Simulation summary

With r2SCAN, we obtain for tetragonal Mn2AsSe (I41/amd) a theoretical band gap of 0.00 eV.

Calculations on rhombohedral CaPbTi2O6 (R3) with HSE06 yield a theoretical band gap of 3.53 eV.

With r2SCAN+rVV10, we obtain for Ruddlesden-Popper Sr2FeO4 a theoretical band gap of 0.00 eV.

Calculations on Mn3SeS2 (Immm) with HSE06 yield a theoretical band gap of 2.65 eV.